Simulation summary

compound  space group  case  method  work function [eV]
tetragonal MgSc3Au2  P4/mmm, No. 123  (101) face, slab thickness = 13.0 Å  MS-B86bl  3.6
TiRh8  -  film with its surfaces parallel to the (110) planes, approx. thickness: 11 Å, orientation: {100} (parent cubic basis), substitution: Pt for outermost Rh  HSE06  5.2
monoclinic Ag2AlTe3  Cc, No. 9  (010) face, slab thickness = 13.3 Å  PBEsol  5.3
Co2CuSn4  R-3m  (10-11) surface, 7.0 Å film  PBEsol  4.4